Computed values

1. IrPtGe6S2 (P-1, No. 2): r2SCAN optical absorption per unit volume of a small spherical particle in water between 400 and 700 nm 10 μm²/μm³, optical absorption per unit volume of a small spherical particle in water between 700 and 1350 nm 4.7 μm²/μm³